## Cu14PdAs (No. 38)
DFT-r2SCAN results
occupation n_4d per Pd atom: 9.4
mean energy of the filled palladium 4d states measured from the Fermi level: -3.58 eV
occupation n_3d per Cu atom: 9.8
mean energy of the filled copper 3d states measured from the Fermi level: -2.99 eV
occupation n_4s per As atom: 1.7
mean energy of the filled arsenic 4s states measured from the Fermi level: -11.82 eV